DFT results

Q: What does SevenNet-0 (machine-learned potential) give for YIn5Bi2O14 in C2/m (remark: doubtful: the cell and its end members may not have kept one structure)?
A: The energy of mixing ΔE_mix (reference states: Y3BiO7 and In3BiO7, both in space group Cmcm) is -14.03 meV per atom.